the aqueous cleavage of the Si-O bond of Si-OH at a corner of the cube Si8O12, whose other corners bear H (a cluster model of SiO2) by water (3 additional explicit water molecules, pure water, associative mechanism) was studied in LC-ωPBE-D3(BJ)/SMD//B3LYP-D4 (remark: this method missed its lab check), where its Gibbs free energy of the reactant complex relative to the separated reactants at 25 °C equals 15.1 kJ mol⁻¹, its relative Gibbs energy of TS1 (Si-O formation, 25 °C, separated reactants taken as zero) equals 57.9 kJ mol⁻¹, its ΔG(INT1, adduct) at 25 °C relative to separated reactants equals 54.6 kJ mol⁻¹, its second-intermediate free energy referenced to the free reactants (adduct, 25 °C) equals 93.1 kJ mol⁻¹, its Gibbs energy of the third reaction intermediate (adduct) minus the summed Gibbs energies of the individual reactants at 25 °C equals 52.3 kJ mol⁻¹ and its Gibbs free energy of the fourth transition state (Si-O bond cleavage) relative to the separated reactants at 25 °C equals 59.4 kJ mol⁻¹. Within ωB97M-V/C-PCM//B3LYP-D4, HF₂⁻-induced Ge–Ge cleavage of Ge(GeH₃)(OH)₂-GeH₃ in water (cluster model for Ge) (microsolvated by 4 extra waters, 1 mol/L etchant, associative route) (remark: this method missed its lab check) is found to have a Gibbs free energy of the reactant complex relative to the separated reactants at 25 °C of 10.4 kJ mol⁻¹, a relative Gibbs energy of TS1 (Ge-F formation, 25 °C, separated reactants taken as zero) of 54.4 kJ mol⁻¹, a ΔG(INT1, adduct) at 25 °C relative to separated reactants of 31.2 kJ mol⁻¹, a G_rel(TS2) for Ge-Ge scission and H transfer (T = 25 °C, isolated reactants = 0) of 99.0 kJ mol⁻¹, a second-intermediate free energy referenced to the free reactants (bond broken, entering group bonded to the centre, 25 °C) of 99.0 kJ mol⁻¹ and a TS3 free energy referenced to the free reactants (H transfer, 25 °C) of 111.9 kJ mol⁻¹.